{"formula": "initially bare tetragonal SrTiO3(001), SrO-ended, after replacing 9.9 O per nm² by S", "case": "surface area of 1.21 nm² per cell", "xc": "r2SCAN+rVV10", "remark": "the slab may be too thin; this coverage is unstable against its neighbours, or a lower structure was missed", "mean Bader atomic charge of added S coordinated to 4 Sr and 1 Ti [e]": -1.28, "mean d(S–Ti) for added S coordinated to 4 Sr and 1 Ti [Å]": 2.508, "mean S-Sr bond length for added S bonded to 4 Sr and 1 Ti [Å]": 2.829}
{"formula": "hydroxylated monoclinic ZrO2(001), with 7.5 bridging OH per nm², after adsorbing 1.9 HF per nm²", "case": "1.07 nm² cell", "xc": "r2SCAN+rVV10", "mean atoms-in-molecules (AIM) charge by Bader partitioning for added F with Zr coordination number 1 [e]": -0.76, "mean length of the F-Zr bonds formed by added F with Zr coordination number 1 [Å]": 2.001}